[r²SCAN on HSE06 geometries] diamond cubic Si in Fd-3m, S on Si's site next to Se on Si's site, charge +1, spin 1/2, about C3v symmetry, nucleus: Si with 1 S at 2.29 Å and 3 Si at 2.33 to 2.36 Å, with the most spin, mean of 3 alike (remark: probably depends on the cell's size; sensitive to the k-mesh; the isotropic part lacks core polarization): Fermi-contact hyperfine coupling a for silicon-29 = -21.7 MHz, b(²⁹Si) (A∥ = a + 2b) = -5.87 MHz
[DD-PBE0 on HSE06 geometries] sinoite (disilicon dinitride oxide), Cr_Si defect, charge -1, spin 3/2, about C1 symmetry, nucleus: Si with 1 O at 1.63 Å and 3 N at 1.67 to 1.74 Å, 3.06 Å from the atom with the most spin (remark: the isotropic part lacks core polarization): Fermi-contact hyperfine coupling a for silicon-29 = -7.19 MHz, b(²⁹Si) (A∥ = a + 2b) = -0.79 MHz